First-principles data

Q: What does PBE give for the gallium aluminum nitride GaAlN2 in P3m1?
A: The calculated E_gap is 2.88 eV.

Q: What does PET-OMat-S (machine-learned potential) give for the (11-20) surface of CoPd in P-6m2 (6.6 Å film)?
A: The surface energy γ is 1.70 J/m2.

Task: estimate the r²SCAN result for a neutral N vacancy defect (VN) (site 2 of 2) in hafnium tantalum nitride HfTaN2 in Amm2 (36-atom cell, chemical potentials of the pure elements) (remark: doubtful: it includes the strain energy of another functional's geometry).
Answer: formation energy 3.11 eV

Q: What does r²SCAN give for the neutral Nb self-interstitial (Nb(i)) in Ba3Sr2Ta2Nb2O15 in P3m1 (24-atom supercell) (remark: doubtful)?
A: The total magnetization of the cell is 0.005 μ_B and the maximum site-projected spin moment is 0.010 μ_B.

Task: estimate the LAK result for a neutral Rb vacancy defect (VRb) in RbWN2F in P4/mmm (30-atom cell, chemical potentials of the pure elements) (remark: doubtful: it includes the strain energy of another functional's geometry).
Answer: formation energy 2.40 eV

Q: What does PBE give for the neutral H interstitial (H(i)) in Si-I (32-atom cell, chemical potentials of the pure elements)?
A: The formation energy is 1.52 eV.

Q: What does HSE06@PBE give for a neutral Ga-on-Al antisite defect (GaAl) in gallium aluminum arsenide Ga5AlAs6 in R3 (48-atom supercell)?
A: The calculated largest spacing between adjacent energy levels near the Fermi level is 1.117 eV and the calculated HOMO-LUMO energy gap ΔEHL is 1.117 eV.

Q: What does optB86b-vdW give for Ni3PdSiGe3 in Pm (remark: doubtful: it includes the strain energy of another functional's geometry)?
A: The mixing energy relative to Pd4SiGe3 and Ni4SiGe3 in the P21/m structure is 17.20 meV per atom.